Calculated properties

Task: estimate the DD-r2SCAN result for the point defect Ni(Ga) in beta-gallium oxide [C2/m] (gallium site having 6 oxygen neighbours, mean distance 2.00 Å, excess of spin-up over spin-down worth 1 μB at charge 0 and 2 μB at charge -1) (remark: such values missed their lab check).
Answer: vertical emission energy if radiative (electron capture at charge 0) 2.26 eV and vertical photoionization energy (electron release from charge -1) 4.61 eV

Task: estimate the PBE0-D3(BJ)/SMD//B3LYP-D4 with 12 explicit outer waters result for the aqueous-phase ligand substitution [Ni(H2O)6]²⁺ + C7H4O3²⁻ → [Ni(C7H4O3)(H2O)4] + 2 H2O (ligand, in any protonation state: salicylate) (remark: the same calculation in ωB97M-V/SMD missed its lab check; the method's mean absolute error on like measurements is 2.2 log units).
Answer: log10 of the binding constant at 25 °C 12.0